First-principles data

C₂₈H₃₈Cl₂Cu₂N₂P₂PtS₂ (space group P1̄) | r2SCAN+rVV10 | average volume per atom: 11 Å^3/atom
intermetallic Y₂Pd₃AgAl₄ (space group P4̄m2) | DFT (r2SCAN) | average volume per atom: 19 Å^3/atom
intermetallic NiSn₄ (space group P4/mmm) | DFT (r2SCAN) | average volume per atom: 24 Å^3/atom
Ba6NiPdAu2 (space group R3) | DFT (r2SCAN) | average volume per atom: 41 Å^3/atom
intermetallic Nb₁₄MoSn (space group P4/mmm) | DFT (r2SCAN) | average volume per atom: 18 Å^3/atom
cerium plutonium iodide CePuI₄ (space group Imma) | r2SCAN+U | average volume per atom: 43 Å^3/atom
rubidium cobalt oxide Rb₄CoO₄ (space group P4₂/nmc) | r2SCAN+U | average volume per atom: 20 Å^3/atom
intermetallic Ca₂Ag₃Au₂ (space group C2/m) | DFT (r2SCAN) | average volume per atom: 22 Å^3/atom
calcium actinium neptunium nitride Ca₂Ac₃NpN₆ (space group P1̄) | DFT (r2SCAN) | average volume per atom: 18 Å^3/atom
Ti2Ta2Zn (space group Fmmm) | DFT (r2SCAN) | average volume per atom: 17 Å^3/atom
scandium ruthenium phosphide Sc₆RuP₂ (space group P6̄2m) | DFT (r2SCAN) | average volume per atom: 19 Å^3/atom
mercury manganese telluride Hg₃MnTe₄ (space group P4̄3m) | r2SCAN+rVV10 | average volume per atom: 34 Å^3/atom